formula, case, functional, remark, per-cell infrared absorption intensity for light polarized normal to the surface [km/mol]
amorphous SiO2 with 4.1 OH per nm², "band of the Si-O stretch of OH bonded to Si (mixed with the bend of OH bonded to Si; motion of the slab's own bonds; the highest in wavenumber of 3 such; one mode per cell) at the reacting site after the step (O)2Hf(NEtMe)2* + H2O → (O)2Hf(NEtMe)(OH)* + HNEtMe (earlier: Hf(NEtMe)4 binds at O-H and loses NEtMe as HNEtMe, then the grafted group loses NEtMe as HNEtMe to another O-H), 1.5 nm² cell", DFT-PBEsol, "not checked against measurements; one small patch, and a learned potential made the glass; the product may have lower forms", 0.5
H-terminated Si(100)-(2×1) (one H per dimer atom), "band of the C-C stretch of CH bonded to two C and Ru (mixed with the bend of CH bonded to two C and Ru; C-C stretch of CH2 bonded to two C; the highest in wavenumber of 3 such; one mode per cell) at the reacting site after the step Si-H* + Ru(EtCp)(dmpd) → Si-Ru(EtCp)* + Hdmpd (dmpd = 2,4-dimethylpentadienyl), cell area 1.2 nm²", rev-vdW-DF2, not checked against measurements; the product may have lower forms, 0.4
"NH2/NH-terminated amorphous Si3N4 (4.3 NH2/nm², 4.3 NH/nm²)", "band of the antisymmetric deformation of CH3 bonded to N (12 modes per cell) at the reacting site after the step N-H* + Hf(NMe2)4 → N-Hf(NMe2)3* + HNMe2, cell area 1.2 nm²", r²SCAN+rVV10, "not checked against measurements; one small patch, and a learned potential made the glass; the product may have lower forms", 17
a-InGaZnO4 terminated by OH at an areal density of 6.9 nm⁻², "band of the antisymmetric C-H stretch of CH3 bonded to C (mixed with the antisymmetric C-H stretch of CH2 bonded to C and Zn; 3 modes per cell) at the reacting site after the step O-H* + ZnEt2 → O-ZnEt* + C2H6, cell area 1.2 nm²", r²SCAN+rVV10, "not checked against measurements; one small patch, and a learned potential made the glass; noisy force constants; the product may have lower forms", 35
Ru(0001) (clean), "band of the antisymmetric C-H stretch of CH3 bonded to three Ru (2 modes per cell) at the reacting site after the step SiMe3* → SiMe2* + Me* (earlier: SiMe3(NMe2) dissociates at its bond to NMe2), cell area 1.0 nm²", DFT-PBEsol, not checked against measurements; the product may have lower forms, 0.2
Rh(111) (clean), "band of the bend of CH bonded to two C and Ru (mixed with the C-C stretch of CH bonded to two C and Ru; the 4th highest in wavenumber of 6 such; 2 modes per cell) at the reacting site after the step RuCp2 → Ru(C5H5)* + C5H5*, cell area 1.0 nm²", r²SCAN+rVV10, not checked against measurements; the product may have lower forms, 0.0
bare InP(110), "band of the symmetric N-C stretch of CH3 bonded to N (one mode per cell) at the reacting site after the step SiMe3(NMe2) → SiMe3* + NMe2*, cell area 1.5 nm²", r²SCAN+rVV10, not checked against measurements; the product may have lower forms, 15
hydroxylated monoclinic HfO2(-111) with terminal and bridging OH densities of 2.3 and 2.3 nm⁻² respectively, "band of the skeletal bend at CH bonded to two C (mixed with the C-C stretch of CH bonded to two C; C-N stretch of NH bonded to C and Hf; the highest in wavenumber of 3 such; one mode per cell) at the reacting site after the step OH* + aniline → NHPh* + H2O, cell area 1.3 nm²", DFT-PBEsol, not checked against measurements; the product may have lower forms, 8.2